Computed values

loss of one F atom from adsorbed AlF₃ to the Rh(111) surface, leaving AlF₂* and F* | RPBE//rev-vdW-DF2 | forward activation barrier from the adsorbed reactant: 1.18 eV | transition-state energy relative to the gas-phase reactant: 0.62 eV
the reaction CCHCHC* → 2 CHC* on Ru(10-11) | optB88-vdW//rev-vdW-DF2 (remark: the same calculation in rev-vdW-DF2 missed its lab check) | forward activation barrier from the adsorbed reactant: 1.50 eV
the reaction N2H4* → NH2NH* + H* on Mo(110) precovered with 7.1 F per nm², 1.12 nm² cell | RPBE//rev-vdW-DF2 (remark: the layer rearranges into a higher form than its reference, and a lower one may exist) | forward activation barrier from the adsorbed reactant: 1.02 eV | activation energy of the reverse reaction from the separately adsorbed products: 1.52 eV | coverage-induced shift of the transition-state energy from its clean-surface value, both relative to the gas phase: 0.43 eV
reaction NbHCp2* → NbCp2* + H* on Si-terminated NbSi2(10-12) | RPBE//rev-vdW-DF2 (remark: the surface itself rearranges; the barrier may be far too high, as the path may not begin at the reactant's lowest pose) | forward activation barrier from the adsorbed reactant: 1.11 eV
CHC* → CH* + C* on Ir(211) | optB88-vdW//rev-vdW-DF2 (remark: the same calculation in rev-vdW-DF2 missed its lab check) | forward activation barrier from the adsorbed reactant: 1.31 eV
dissociation of Al(Me-amd)I* into Al(Me-amd)* and I* on Al/Rh-terminated RhAl(110), Me-amd: N,N'-dimethylacetamidinate | RPBE//rev-vdW-DF2 (remark: a pose with a barely broken bond is lower) | forward activation barrier from the adsorbed reactant: 0.02 eV
the reaction C2H5* → CH3CH* + H* on Al/Sc-terminated Al3Sc(111) | rev-vdW-DF2 (remark: this method missed its lab check) | forward activation barrier from the adsorbed reactant: 0.89 eV
bond scission in adsorbed TiCl₄ yielding TiCl₃* + Cl* on the Si/Ti-terminated (131) plane of the C54 polymorph of TiSi₂ (Miller indices for a < b < c) | r²SCAN+rVV10//rev-vdW-DF2 (remark: the same calculation in rev-vdW-DF2 missed its lab check; the saddle has no imaginary mode on a rigid slab; it probably has a faster way to split) | forward activation barrier from the adsorbed reactant: 0.19 eV | transition-state energy relative to the gas-phase reactant: -3.31 eV
Al(CH₃)₂Cl* dissociation into Al(CH₃)Cl* and CH₃* on the Al/Ir-terminated IrAl(110) surface | RPBE//rev-vdW-DF2 (remark: only an estimate, as no saddle converged) | forward activation barrier from the adsorbed reactant: 0.04 eV | transition-state energy relative to the gas-phase reactant: -0.83 eV
the reaction Al(Me-amd)(CH3)* → Al(CH3)* + Me-amd* on Cu(111), Me-amd: N,N'-dimethylacetamidinate | RPBE//rev-vdW-DF2 | forward activation barrier from the adsorbed reactant: 1.46 eV
the reaction SiHI* → SiI* + H* on Si-terminated tetragonal MoSi2(112) | rev-vdW-DF2 (remark: this method missed its lab check; the surface itself rearranges) | forward activation barrier from the adsorbed reactant: 0.56 eV
C–H bond cleavage in adsorbed cyclopentadienyl to give cyclo[CCHCHCHCH]* + H* on Al/Co-terminated CoAl(110) | rev-vdW-DF2 (remark: this method missed its lab check) | forward activation barrier from the adsorbed reactant: 0.78 eV
reaction Al(N(CH3)2)(Cp)* → Al(N(CH3)2)* + (Cp)* on Al-terminated Al3Ti(110) | RPBE//rev-vdW-DF2 (remark: the saddle has no imaginary mode on a rigid slab) | forward activation barrier from the adsorbed reactant: 0.90 eV
decomposition CH₂CCHC(CH₂)O* → CH₂CCHCCH₂* + O* over Si-terminated PtSi(011), indexed with b < a < c | optB88-vdW//rev-vdW-DF2 (remark: the same calculation in rev-vdW-DF2 missed its lab check) | forward activation barrier from the adsorbed reactant: 1.70 eV
the reaction CHCHCHCHC* → CHCHCHC* + CH* on Al/Ni-terminated NiAl(110) | r²SCAN+rVV10//rev-vdW-DF2 (remark: the same calculation in rev-vdW-DF2 missed its lab check) | forward activation barrier from the adsorbed reactant: 1.52 eV
surface reaction CH₃CH₂CH₂* → CH₃CH₂CH* + H* on the Ni-terminated δ-Ni₂Si(100) surface (axes b < a < c) | optB88-vdW//rev-vdW-DF2 (remark: the same calculation in rev-vdW-DF2 missed its lab check) | forward activation barrier from the adsorbed reactant: 0.64 eV